First-principles data

AuNbO2Br4 (No. 87); r2SCAN+rVV10; electric field gradient V$_{zz}$ at the Br site: 37.68 10²¹ V/m²; Br quadrupolar asymmetry parameter η$_{Q}$: 0.94; ν$_{NQR}$(⁷⁹Br): 160.0 MHz; ⁷⁹Br quadrupolar coupling constant C$_{Q}$: 281.3 MHz